Formula & Symmetry & Theory & Remark & Energy relative to the composition-weighted average of NbSe$_2$ and NbS$_2$ in their R3m forms [meV atom⁻¹] \\
\hline
Nb4Se7S & R3m & DFT (LDA) & doubtful: it includes the strain energy of another functional's geometry & -0.925 \\